Calculated properties

We ran HSE06 on r2SCAN+rVV10 geometries on HfO2 with the monoclinic P21/c structure, Tb acceptors on 6.25% of the cation sublattice, O-site vacancies (1.56%) providing charge compensation (stress-free, one quasi-random Hf30Tb2O63 cell) (remark: not checked against measurements; 4f levels left out) and found that its E_HOMO − E_HOMO(polar Pca2_1 phase), anion-aligned is 0.05 eV and its conduction band minimum relative to that of the polar Pca21 phase (aligned at the anions) is 0.55 eV.
We ran HSE06 on r2SCAN+rVV10 geometries on tetragonal (P42/nmc) ZrO2 co-doped with 6.25 at.% Y and 3.12 at.% W (cation basis) (stress-free, one quasi-random Zr29Y2WO64 cell) (remark: not checked against measurements) and found that its E_HOMO − E_HOMO(polar Pca2_1 phase), anion-aligned is -0.17 eV and its conduction band minimum relative to that of the polar Pca21 phase (aligned at the anions) is 0.24 eV.
We ran HSE06 on r2SCAN+rVV10 geometries on Ba/Mo co-doped orthorhombic Pbcn HfO2 with 3.12% Ba and 3.12% Mo on the cation sites (stress-free, one quasi-random Hf30BaMoO64 cell) (remark: not checked against measurements) and found that its E_HOMO − E_HOMO(polar Pca2_1 phase), anion-aligned is -0.41 eV and its conduction band minimum relative to that of the polar Pca21 phase (aligned at the anions) is 0.31 eV.
When Hf0.25Zr0.75O2 with the monoclinic P21/c structure, Sc acceptors on 12.5% of the cation sublattice, O-site vacancies (3.12%) providing charge compensation (stress-free, one quasi-random Zr21Hf7Sc4O62 cell) is calculated with HSE06 on r2SCAN+rVV10 geometries (remark: not checked against measurements), the E_HOMO − E_HOMO(polar Pca2_1 phase), anion-aligned is 0.01 eV and the conduction band minimum relative to that of the polar Pca21 phase (aligned at the anions) is -0.19 eV.
We ran HSE06 on r2SCAN+rVV10 geometries on Sc/V-codoped ZrO2 in the antipolar Pbca phase, 3.12 cation% Sc and 3.12 cation% V (stress-free, one quasi-random Zr30ScVO64 cell) (remark: not checked against measurements) and found that its E_HOMO − E_HOMO(polar Pca2_1 phase), anion-aligned is -0.14 eV and its conduction band minimum relative to that of the polar Pca21 phase (aligned at the anions) is -0.18 eV.
When antipolar orthorhombic (Pbca) Hf0.75Zr0.25O2 with Ca on 3.12% of the cation sites and compensating vacancies on 1.56% of the O sites (stress-free, one quasi-random Hf23Zr8CaO63 cell) is calculated with HSE06 on r2SCAN+rVV10 geometries (remark: not checked against measurements), the E_HOMO − E_HOMO(polar Pca2_1 phase), anion-aligned is -0.11 eV and the conduction band minimum relative to that of the polar Pca21 phase (aligned at the anions) is 0.31 eV.
When tetragonal (P42/nmc) Hf0.5Zr0.5O2 with La on 12.5% of the cation sites and Mo on 6.25% of the cation sites (stress-free, one quasi-random Hf13Zr13La4Mo2O64 cell) is calculated with HSE06 on r2SCAN+rVV10 geometries (remark: not checked against measurements; the tetragonal cell is distorted, and is tetragonal only on average), the E_HOMO − E_HOMO(polar Pca2_1 phase), anion-aligned is -0.04 eV and the conduction band minimum relative to that of the polar Pca21 phase (aligned at the anions) is 0.45 eV.
When antipolar orthorhombic (Pbca) Hf0.25Zr0.75O2 doped with 6.25 cat.% Ca, charge-compensated by oxygen vacancies on 3.12% of the O sites (stress-free, one quasi-random Zr23Hf7Ca2O62 cell) is calculated with HSE06 on r2SCAN+rVV10 geometries (remark: not checked against measurements), the E_HOMO − E_HOMO(polar Pca2_1 phase), anion-aligned is -0.12 eV and the conduction band minimum relative to that of the polar Pca21 phase (aligned at the anions) is 0.01 eV.